Calculated properties

Compound, Symmetry, Theory, Result
Zn2HgSSe2, Cmc21, HSE06, density 6.024 g/cc; mean nearest-neighbour distance 2.425 Å; unit-cell parameter a 12.16 Å; b-axis lattice constant 7.065 Å; c-axis lattice parameter 6.692 Å; Zn-site bond length averaged over the 4 nearest neighbours 2.441 Å
S2Sb2Se, I4_1md, PBEsol, density 3.921 g/cc; mean nearest-neighbour distance 2.513 Å; unit-cell parameter a 6.650 Å; c-axis lattice parameter 14.81 Å; Sb-site bond length averaged over the 4 nearest neighbours 2.711 Å